First-principles data

ordered In0.5Ga0.25Al0.25N (P3m1), pressure: 12 GPa
functional: GGA-PBE
volume per atom: 12.6 Å³ per atom